DFT results

Substitutional iodine on the selenium site (site 2 of 3) in alpha-As2Se3 (1 of 24 replaced) was studied in r2SCAN+D3(BJ), where its ΔE_sub equals 0.54 eV.
PtAgCu2 (P4/mmm) was studied in HISS, where its calculated band-gap energy equals 0.00 eV.
Within PBEsol, a MnAl6Si2(10-10) slab (P-62m) (17.7 Å thin film) is found to have an E_vac − EF of 3.85 eV.
Hf3N4 (R-3m) was studied in HSE06, where its calculated minimum vertical band gap equals 2.592 eV. In the lab, Hf3N4 (cubic (c-Hf3N4), I-43d) shows a band gap of 1.8 eV.
Within HSE06, substitutional zinc on the platinum site in PtTe2 (P-3m1) (1 of 9 replaced) is found to have a mean density of states in a window of roughly ±0.4 eV centred on EF of 0.292 states/eV per atom.
Within PBEsol, substitutional scandium on the hafnium site in HfNb2Mo (F-43m) (1 of 8 replaced) is found to have a ΔE_sub of 0.54 eV.
Substitutional magnesium on the hafnium site in rock-salt HfN (1 of 27 replaced) was studied in TASK, where its mean density of states in a window of roughly ±0.4 eV centred on EF equals 0.241 states/eV per atom.
MoPt2-type WPt2 was studied in LAK, where its mean density of states in a window of roughly ±0.4 eV centred on EF equals 0.502 states/eV per atom.
Zn3AsCl3 (Pm) was studied in DD-r2SCANH, where its calculated width of the largest electronic gap close to EF equals 2.981 eV and its calculated gap between the highest occupied and lowest unoccupied levels equals 2.981 eV.
The (001) surface of SnGe2Si2 (C2/m) (11.0 Å film, hydrogen-capped) was studied in N12, where its E_vac − E_VBM equals 4.29 eV.
Within HSE06, a neutral antimony monovacancy in Na3Mn2SbO6 (C2/m) (48-site supercell) is found to have an average outward breathing displacement of the defect's nearest neighbours of 0.316 Å and a largest displacement magnitude among host-lattice atoms of 0.514 Å.
Within r2SCAN+SOC, Sn substituting for Ti in corundum-type Ti2O3 (R-3c) (1 in 16) is found to have a ΔE_sub of 5.89 eV.
Ta2Sn4Pt2PSe15 (P3m1) (distant pair) was studied in r2SCAN (remark: doubtful: it includes the strain energy of another functional's geometry), where its pair interaction energy (negative = attractive) equals 0.360 eV.
Within PET-OMAD-S+D3(BJ) (machine-learned potential), K2CuNbSe4 (Fddd) is found to have a volume per atom of 25.7 A^3/atom.
Within r2SCAN+rVV10+SOC, substitutional germanium on the bismuth site (site 2 of 2) in CuBi4Te7 (P-3m1) (1 of 12 replaced) is found to have a mean density of states in a window of roughly ±0.4 eV centred on EF of 0.501 states/eV per atom.
Within PBEsol, ordered Rb0.8K0.2F (I4/m) is found to have a me* of 0.48 mₑ.
An atomically thin sheet of ordered VSnS1.5Se2.5 (Cm) (1 ML) was studied in HSE12s, where its largest on-site spin moment equals 1.657 μB.
BaMnAlIn2 (P4/mmm) was studied in PBEsol, where its mean density of states in a window of roughly ±0.4 eV centred on EF equals 0.524 states/eV per atom, its arithmetic mean of the Voigt and Reuss shear moduli equals 38.01 GPa, its E_VRH equals 95.67 GPa, its Poisson's ratio νH in the Hill approximation equals 0.258, its polycrystalline longitudinal sound velocity equals 4.347 km/s and its speed of sound (shear waves, polycrystal) equals 2.481 km/s.
Within PBEsol, the (11-20) surface of BaCdOPo (P63mc) (6.7 Å film) is found to have an E_vac − E_VBM of 4.58 eV.
Within HSE06+D3(BJ), substitutional phosphorus on the sulfur site (site 7 of 7) in ordered SnPtS3.5Se0.5 (Pm) (1 of 14 replaced) is found to have a calculated width of the largest electronic gap close to EF of 1.076 eV and a calculated gap between the highest occupied and lowest unoccupied levels of 0.000 eV.
An atomically thin sheet of BiSb3SeTe5 (Cm) (layer count 2) was studied in LDA (remark: doubtful), where its E_vac − E_VBM equals 4.78 eV.
MgGa2SnN4 (Pmm2) was studied in HSE06, where its unit-cell edge length a equals 3.287 Å, its length of lattice vector b equals 6.593 Å, its cell parameter along the c axis equals 4.654 Å, its crystallographic density Dx equals 5.574 g cm⁻³, its average nearest-neighbour interatomic distance equals 1.969 Å and its average nearest-neighbor distance around Sn (CN = 4) equals 2.056 Å.
a Mg3SSe2(100) slab (Immm) (7.6 Å thin film) was studied in r2SCAN, where its E_vac − E_VBM equals 5.37 eV.
Within rVV10, a neutral tellurium monovacancy (next to 3 Ta) in ZrTaS2Te2 (P3m1) (24 atoms per supercell, pure elements as reference) is found to have a defect formation enthalpy ΔHf of 1.51 eV.